Simulation summary

According to r2SCAN, the (100) facet of tetragonal Ga2IrLaRu (I-4m2) (thickness t = 4.4 Å) (remark: doubtful: it includes the strain energy of another functional's geometry) has a specific surface energy of 1.6 J/m².
At the HSE06 level, BaGaP2O8 (C2/m) (remark: doubtful: the average over energy may be far from the value at the Fermi level itself, and can even change the other way) shows a mean density of states in a window of roughly ±0.4 eV centred on E_F of 0.428 states/eV per atom.
According to HSE06, a neutral Te vacancy (site 2 of 4) in a sheet of ReTe2 (36-atom cell, Te-rich) has a formation energy E_f of 3.5 eV.
According to PBEsol, a neutral native S interstitial in monoclinic In2Na2S6Si (Cc) (relative to the pure elements, supercell of 44 atoms) has a formation energy E_f of 0.9 eV.
At the rVV10 level, a neutral native Te interstitial in monoclinic ordered PbS0.75Te0.25 (Pm) (relative to the pure elements, supercell of 32 atoms) shows a formation energy E_f of 1.8 eV.
At the HSE06 level, the (100) facet of orthorhombic Mg2SSe2Zn (Cmc21) (thickness t = 6.2 Å) shows an IP of 6.4 eV.
According to r2SCAN, rhombohedral AlPdSr2 (R3m) has a cell parameter a of 4.384 Å, a cell length c of 24.92 Å, a calculated density of 3.707 g/cm3, a mean nearest-neighbor separation of 2.934 Å and a smallest interatomic separation of 2.531 Å.
At the TASK level, the (101) facet of tetragonal CuPd3Pt2 (P4/mmm) (thickness t = 10.7 Å) shows a mean density of states in a window of roughly ±0.2 eV centred on E_F of 1.338 states/eV per atom.
At the optB86b-vdW level, orthorhombic Ge3Mn4SiSr2 (Amm2) shows a mean density of states in a window of roughly ±0.4 eV centred on E_F of 0.839 states/eV per atom and a DOS spin polarization near E_F of -15.77 %.
At the HISS level, the (100) facet of tetragonal Ag4BaSb2 (P42/mnm) (thickness t = 12.7 Å) shows a mean density of states in a window of roughly ±0.2 eV centred on E_F of 0.213 states/eV per atom.
According to r2SCAN, the (11-20) facet of rhombohedral BaCu (R-3m) (thickness t = 4.4 Å) has a mean nearest-neighbor separation of 2.738 Å, a slab thickness between the outermost nuclei of 2.249 Å and a smallest interatomic separation of 2.359 Å.
At the r2SCAN level, the (010) facet of orthorhombic CaHgP2Sr (Cmc21) (thickness t = 8.3 Å) shows an IP of 2.7 eV.
At the HSE06 level, Ga substituting for Sn in cubic CuSn2 (Fm-3m) (substituted fraction x = 1/16) (remark: doubtful) shows a mean density of states in a window of roughly ±0.4 eV centred on E_F of 0.405 states/eV per atom.
According to revM11, orthorhombic ordered WS0.5Se1.5 (Pmm2) has a theoretical widest band gap in the vicinity of the Fermi level of 5.303 eV and a theoretical energy gap between occupied and unoccupied states of 5.303 eV.
According to HSE06, the (010) surface of Fe2CoNi3 (Cmmm) (5.2 Å film) has a work function Φ of 4.5 eV.
According to TASK, a sheet of Bi3SbS2Te4 (Pm) (1 layer) (remark: doubtful) has an electron affinity (EA) of 3.9 eV.
At the r²SCAN+rVV10 level, monoclinic Au6Cu5In (P2/m) shows a cell volume per atom of 15 Å³ per atom.
According to r2SCAN, a neutral Sn vacancy (site 1 of 3) in SnGeTe2 (C2) (36-atom cell) has an average displacement of first-nearest-neighbor atoms away from the defect site of -0.002 Å and a maximum change in position of a host atom of 0.472 Å.
At the r2SCAN level, a sheet of CaS2O6 shows an electron affinity (EA) of 2.0 eV.
At the r²SCAN+D3(BJ)-ATM level, Rh substituting for Mg in cubic magnesium orthosilicate (Mg2SiO4) (Fd-3m) (substituted fraction x = 1/8) shows a net spin magnetisation per cell of 1 μB and a largest on-site spin moment of 0.737 μB.
According to HSE12, tetragonal CoCu2O2S2Sr2 (I4/mmm) (remark: doubtful) has a theoretical electronic band gap of 1.5 eV.
At the PBEsol level, hcp Cd (P63/mmc) (remark: doubtful: it relaxed to a cell whose proportions differ from the given one's by over 8%) shows a mean density of states in a window of roughly ±0.4 eV centred on E_F of 0.360 states/eV per atom.
According to PBEsol, I substituting for Se (2-fold site) in a sheet of GaSbSe2Te (substituted fraction x = 1/8) (remark: doubtful) has a work function Φ of 5.0 eV.
At the HSE12 level, the (110) facet of tetragonal ordered MgIn0.75Ga0.25 (P4/mmm) (thickness t = 6.8 Å) shows a mean density of states in a window of roughly ±0.2 eV centred on E_F of 0.425 states/eV per atom.